Formula & Case & Method & Remark & Result \\
\hline
the reaction CH2ICHO* → CH2ICH* + O* on Ru(0001) & - & harmonic transition-state theory on rev-vdW-DF2 & this method missed its lab check on barriers; further bonds break past the saddle & log10(k1/s⁻¹), forward step, T = 200 °C -2.6; log10(k1/s⁻¹), forward step, T = 300 °C 0.2; log10(k1/s⁻¹), forward step, T = 400 °C 2.2; log10 of the site-normalized backward rate constant in s⁻¹ at unit coverages, 300 °C -8.9; log10 γ at 300 °C, γ = reaction probability per gas-surface collision -0.1 \\
reaction Mo(PhEt)* + O* → Mo(cyclo[C(CHCH3)CHCHCHCHCH])* + OH* on Mo(110) & PhEt: ethylbenzene & harmonic transition-state theory on rev-vdW-DF2 & this method missed its lab check on barriers & log10(kf/s⁻¹) at 200 °C, per site at unit coverages 1.1; log10(kf/s⁻¹) at 300 °C, per site at unit coverages 3.2; log10(kf/s⁻¹) at 400 °C, per site at unit coverages 4.6; log10 of the site-normalized backward rate constant in s⁻¹ at unit coverages, 300 °C 8.5 \\